Calculated properties

Crystal  Symmetry  System  Method  Remark  Largest atomic spin magnetic moment [Bohr magnetons]
CuInW2O8  P2  neutral W interstitial, 24-atom cell  r2SCAN  doubtful: differences from other cells or methods may come from unequal k-meshes, smearings or other settings  0.880